DFT results

[SCAN+rVV10] β-aluminium titanate [Cmcm]: formation energy per atom = -3.43 eV atom⁻¹; vs observed: formation enthalpy = -629.9 kcal/mol (298 K)
[HLE17] Sb2STe2 [P2/m], uniaxial strain ∥ [010]: -2%: lowest photon energy hν with α ≥ 10 μm⁻¹ = 1.127 eV, power reflection coefficient at 589 nm = 60.50 %, refractive index at 589 nm = 5.109, absorption index k at 589 nm = 3.797, refractive index at 193 nm = 1.167, absorption index k at 193 nm = 1.462
[r2SCAN] PZT 50/50 (Pb2ZrTiO6) [P4mm]: average volume per atom = 13.6 Å^3/atom
[N12-SX] Li2RbBrCl2 [Immm], uniaxial strain ∥ [010]: -0.8%: electron effective mass = 0.41 mₑ
[HSE06] Sn3AuSr [I4mm] (remark: doubtful: it includes the strain energy of another functional's geometry): formation energy per atom = -0.42 eV atom⁻¹
[HSE06+D3(BJ)] C42H24N16S2 [P-1]: formation energy per atom = 0.17 eV atom⁻¹
[r2SCAN] SnCdCu2SeTe3 [Cm], uniaxial strain ∥ [100]: -2%: total energy per atom referenced to zero strain = 2.199 meV atom⁻¹, uniaxial stress σ (positive in tension) = -1.202 GPa
[r2SCAN] Mg3Cd4S2Se5 [R3m]: computed bandgap energy = 0.55 eV
[HSE06+D3(BJ)] oxygen difluoride (OF2) [Pnma]: computed direct gap Eg,dir = 5.436 eV
[r2SCAN] Ga4CdAs4Se [R3m], uniaxial strain ∥ [11-20]: +3%: total energy per atom referenced to zero strain = 6.222 meV atom⁻¹, uniaxial stress σ (positive in tension) = 2.840 GPa
[MACE-MPA-0 (machine-learned potential)] AlHf2 [Cmcm]: shear modulus (VRH average) = 44.16 GPa, E_VRH = 116.9 GPa, Poisson's ratio from the Hill-averaged bulk and shear moduli = 0.323, longitudinal acoustic velocity (polycrystalline average) = 3.978 km/s, transverse wave speed cT in a polycrystalline solid = 2.033 km/s, Debye temperature from elastic constants = 250.2 K
[PET-MAD-S 1.6 (machine-learned potential)] Y3RuSn3Ge2 [P-62m]: elastic modulus C44 = 42.86 GPa, Poisson's ratio from the Hill-averaged bulk and shear moduli = 0.339, longitudinal acoustic velocity (polycrystalline average) = 4.033 km/s, transverse wave speed cT in a polycrystalline solid = 1.992 km/s, Debye temperature from elastic constants = 236.7 K
[r2SCAN] W13Ta3 [Amm2]: average volume per atom = 16.3 Å^3/atom
[N12] CaScPb6 [P4/mmm] (remark: doubtful): mean density of states in a window of roughly ±0.2 eV centred on EF = 0.634 states/eV per atom
[r2SCAN] GaInO3 [P61], uniaxial strain ∥ [0001]: -3%: computed direct gap Eg,dir = 2.583 eV; vs observed: unstrained GaInO3 (β-Ga2O3 type, C2/m): band gap = 3.3 eV (approximate)
[PET-OMat-S (machine-learned potential)] ScInC3N6 [Cm]: bulk modulus K = 58 GPa
[PBEsol] Pd3Fe5Pt2 [P2/m], lattice parameters set to Mn2Fe5Pd3 values: nearest-neighbor distance averaged over all atoms = 2.567 Å, mean distance between the platinum site and the 12 closest atoms = 2.587 Å
[HSE06] Hg2PdK2Cl8 [C2/m], biaxial ε∥ = +1.5%, (100) plane: distance from potassium to the furthest atom in its first coordination sphere = 4.160 Å, strain perpendicular to the (100) plane = -0.378 %
[r2SCAN] ordered Rb2Al2.5In0.5 [Imm2], biaxial ε∥ = +2%, (001) plane: distance from indium to the furthest atom in its first coordination sphere = 2.906 Å, strain perpendicular to the (001) plane = -0.336 %
[PBEsol] Al2Rh3Fe [P4/mmm], (001) biaxial strain, ε∥ = -2.4%, ε⊥ = 0: mean density of states in a window of roughly ±0.2 eV centred on EF = 0.465 states/eV per atom, degree of spin polarisation around EF = -61.22 %, largest on-site spin moment = 3.041 μB, magnetocrystalline anisotropy energy (positive for an easy axis) = 0.012 meV atom⁻¹, Ku = 0.152 MJ/m³, orbital magnetic moment of the most magnetic element = 0.047 μB
[HSE06] AlHg4Hf5 [P4/mmm], lattice parameters set to Hf5Zn4Al values: mean density of states in a window of roughly ±0.2 eV centred on EF = 0.343 states/eV per atom
[AM05] Au3ScO6 [P-1]: average volume per atom = 13.4 Å^3/atom
[SevenNet-0 (machine-learned potential)] AgCuSi4P6 [Cm]: average volume per atom = 18.8 Å^3/atom
[rev-vdW-DF2] Sn2HfZr2Se10 [P3m1] (remark: doubtful: the gap is so narrow that the bands may be inverted): electron effective mass = 0.42 mₑ